We ran hybrid DFT (HSE06) on C17H18FeO (P1) and found that its calculated least direct gap is 3.39 eV and its calculated band gap with spin-orbit coupling is 3.35 eV.
We ran DFT (r2SCAN) on LaNiSn (Pnma) and found that its permittivity at 633 nm (ε1) is 6.0 and its permittivity at 633 nm (ε2) is 17.
When La2Ni3Ga (Fmmm) is calculated with DFT (r2SCAN), the interband ε2 (3 eV) is 13 and the interband ε2 (5 eV) is 4.6.
We ran DFT (r2SCAN) on ReTc2Se4 (P1) and found that its states at Fermi level with spin-orbit coupling is 0.24 per eV per atom.
When Ba7PdAu4 (Cm) is calculated with DFT (r2SCAN), the states at the Fermi level per eV per atom of its element (Ba 5d) is 0.69, the states at the Fermi level per eV per atom of its element (Pd 4d) is 0.037 and the states at the Fermi level per eV per atom of its element (Au 5d) is 0.022.
We ran DFT (r2SCAN) on FrCuF4 (P4/mbm) and found that its electron density of states mass is 8.9 m_e, its effective density of conduction states at 300 K is 6.7e+20 per cm³, its distance to the next conduction band is 0.00 eV, its hole mass is 2.7 m_e, its hole density of states mass is 9.5 m_e and its effective density of valence states at 300 K is 7.4e+20 per cm³.
We ran r2SCAN+rVV10 on RbOsCl2F6 (Pmmn) and found that its largest spin moment within a sphere is 1.37 μB.
When Ba2NbOS3 (Immm) is calculated with hybrid DFT (HSE06), the sizes of the largest moments within atomic spheres (Nb) is 0.40 μB.
We ran DFT (r2SCAN) on LiLaCd2O4 (Cmcm) and found that its electron density of states mass is 0.32 m_e, its effective density of conduction states at 300 K is 4.5e+18 per cm³, its distance to the next conduction band is 1.41 eV, its hole mass is 2.1 m_e, its hole density of states mass is 5.8 m_e and its effective density of valence states at 300 K is 3.5e+20 per cm³.
We ran r2SCAN+rVV10 on KCeGeSe4 (P21) and found that its magnetisation is 0.057 T.
We ran r2SCAN+rVV10 on KNaHfBr6 (P-31c) and found that its distance to the next valence band is 0.00 eV.
When MnGa4 (Im-3m) is calculated with DFT (r2SCAN), the wavelength (dip in reflectance) is 680 nm and the reflectance (dip in reflectance) is 43 %.